{"formula": "Hf₃Pd₄P₃(001)", "sg": "Pnma, no. 62", "case": "terminated by Pd over Pd₂P", "xc": "r²SCAN", "direction-averaged surface stress (tensile positive) [N/m]": 1.4}
{"formula": "CrGeWO₆(100)", "sg": "P4₂nm, no. 102", "case": "terminated by 3 O over CrGeW, from the bulk band edges", "xc": "r2SCAN+U", "CBM depth below vacuum [eV]": 4.84}
{"formula": "zinc-blende boron nitride", "case": "interstitial vanadium diffusion, doubly positive, unpaired electrons: 3", "xc": "r²SCAN", "remark": "If the spin changes on the way, to 1 unpaired electrons, the barrier in r2SCAN could be as low as 1.42 eV; If the spin changes on the way, to 1 unpaired electrons, the barrier in HSE06 could be as low as 1.44 eV; this method missed its lab check", "3D migration barrier [eV]": 2.17}
{"formula": "Ca₃Cu₄Al₂(010)", "sg": "C2/m, no. 12", "case": "terminated by Ca₃Cu₄Al₂ over Ca₃Cu₄Al₂", "xc": "r²SCAN", "direction-averaged surface stress (tensile positive) [N/m]": 0.4}
{"formula": "ordered ZrSe₀.₅S₁.₅", "sg": "C2/m, no. 12", "case": "Nb_Zr center, Wyckoff site 4i, x = 0.25, y = 0, z = 0.12", "xc": "r2SCAN+rVV10 with HSE06 band edges", "unpaired-electron count n_unp at a net charge of +1": 0.00, "unpaired-electron count n_unp at a net charge of 0": 1, "unpaired-electron count n_unp at a net charge of -1": 2}
{"formula": "CdSe₁₋ₓSₓ (x = 0.257)", "sg": "F4̄3m, no. 216", "case": "substitutionally disordered alloy", "xc": "HSE", "calculated E_gap with SO coupling [eV]": 1.55, "calculated band gap bowing parameter [eV]": 0.18}
{"formula": "Cu₂(PO₄)F", "sg": "C2/c, no. 15", "case": "neutral Va_P center, P-rich limit", "xc": "r²SCAN", "unrelaxed defect formation energy [eV]": 15.28, "ΔM_net [Bohr magnetons]": 1}
{"formula": "Ac₃Si₂S₈I", "sg": "C2/c, no. 15", "case": "Va_S center, Wyckoff position 8f (0.22, 0.43, 0.41), at the chemical potential limit most favorable to the defect", "xc": "r2SCAN+rVV10 with HSE06 band edges", "remark": "further charges may be stable", "midgap formation energy [eV]": 1.56}
{"formula": "ordered Mg₀.₅Cd₀.₅Te", "sg": "P3m1, no. 156", "case": "Li_Cd center", "xc": "r2SCAN+rVV10 with HSE06 band edges", "remark": "further charges may be stable", "photoluminescence linewidth at 300 K for recombination of a conduction-band electron with the defect in charge state 0 [eV]": 0.34}
{"formula": "BaPd(SO₄)₂", "sg": "C2/m, no. 12", "case": "Va_O center, Wyckoff 8j, x = 0.0, y = 0.26, z = 0.31", "xc": "r2SCAN with HSE06 band edges", "remark": "further charges may be stable", "unpaired-electron count n_unp at a net charge of 0": 0.00, "unpaired-electron count n_unp at a net charge of -1": 1}
{"formula": "ferroelectric orthorhombic hafnia", "case": "Al_Hf center", "xc": "HSE", "remark": "shallow levels aren't counted", "lowest stable charge state [e]": -1}
{"formula": "melilite-type Ca₂ZnGe₂O₇(110)", "case": "terminated by GeO over 2 O, from the bulk band edges", "xc": "HSE", "VBM depth below vacuum [eV]": 7.30}